Task: estimate the DD-PBE0 on HSE06 geometries result for a vacancy of N next to a vacancy of Si in beta-Si3N4 in P63/m (charge +1, spin 1, on the N site with 3 Si at a mean 1.73 Å, about C1 symmetry, nucleus: N with 2 Si at 1.69 to 1.70 Å, with the most spin).
Answer: isotropic ¹⁴N hfcc 20.5 MHz, nitrogen-14 anisotropic hyperfine parameter (A∥ − a)/2 18.1 MHz, C$_{Q}$(¹⁴N) 5.16 MHz and N↑ − N↓ in the atom's Voronoi cell 0.806 electrons

Q: What does DD-PBE0 on HSE06 geometries give for V$_{\mathrm{N}}$-H$_{\mathrm{i}}$ in wurtzite gallium nitride in P6$_{3}$mc (charge +1, spin 1/2, about Cs symmetry, nucleus: N with 4 Ga at 1.92 to 1.95 Å, 1.92 Å from the atom with the most spin, mean of 4 alike) (remark: this charge is never the stable one)?
A: The isotropic ¹⁴N hfcc is 19.3 MHz, the nitrogen-14 anisotropic hyperfine parameter (A∥ − a)/2 is 2.65 MHz, the C$_{Q}$(¹⁴N) is 0.34 MHz and the N↑ − N↓ in the atom's Voronoi cell is 0.056 electrons.